Simulation summary

## amorphous oxide of In and Ga in the atomic ratio 1:1, Ga atom (bonded to 5 O; 3.48 Å from the defect) at an O vacancy with one H 3.0 Å away (charge +1; as H on metal; the missing O was bonded to 2 In and 2 Ga; the metals nearest to the vacant site are In at 2.2 Å, Ga at 2.4 Å, Ga at 2.4 Å, In at 2.8 Å and Ga at 3.4 Å)
DFT (r2SCAN) results
remark: such values missed their lab check; a learned potential made the glass
C_Q (e²qQ/h) of ⁷¹Ga: 28.2 MHz
EFG asymmetry parameter η: 0.30